linear response in r2SCAN predicts that Dy₆ErS₈ (Fm3̄m) has a dimensionless e-ph coupling constant of 0.42. r²SCAN predicts that ScOs₂B (Cmcm) has a density of 13.70 g cm⁻³, a decomposition energy (negative if stable) of 124 meV per atom, an energy of cohesion of 7.02 eV per atom and a D(E_F) of 0.32 per eV per atom. HSEsol gives ZnGaAlSiAs4 (I-4) an ε_s of 11.6. AMSET without the carriers' screening of phonons (r2SCAN's bands fitted to HSE06's, with spin-orbit coupling) predicts that CsNa₂Sn₃Sb₃ (P3m1) (temperature: 600, bands: hse06, carriers: electrons, doping: 19) has a μ_e (AMSET, 600 K) of 102 cm2/V·s, an electron mobility μ_e at 600 K along the second-highest-mobility axis (AMSET) of 121 cm2/V·s, a relative contribution of polar optical phonons to electron scattering in the pure crystal at 600 K of 91 %, a polar optical phonon scattering rate of electrons in the pure crystal at 600 K of 53.0 per ps, an electron drift mobility μ computed using AMSET at a carrier density of 10¹⁹ cm⁻³ and 600 K of 86 cm2/V·s and an n-type electrical conductivity from AMSET at a carrier density of 10¹⁹ cm⁻³ and T = 600 K of 153 S/cm. r²SCAN predicts that the Zn₂GaTaN₄ (100) surface (I4̄) has a surface energy σ of 2.44 J m⁻². r2SCAN+rVV10 predicts that the (015) surface of Pd2Pt (Immm) has a workfunction of 5.29 eV. r2SCAN+U predicts that Li₃Ag₄Fe₂Cr₃O₁₆ (Cm) has a shear modulus of 25 GPa and an E of 68 GPa. Boltzmann equation in the hybrid HSE06 predicts that NiGeO₃ (P2₁/c) (temperature: 300) (remark: without scattering by spins) has an average lattice thermal conductivity at 300 K from the Boltzmann transport equation (HSE06) of 6.93 W/m·K, a lattice thermal conductivity along the least conductive direction at 300 K (BTE, HSE06) of 5.84 W/m·K and a lattice thermal conductivity anisotropy ratio κ_max/κ_min at 300 K (BTE, HSE06) of 1.49.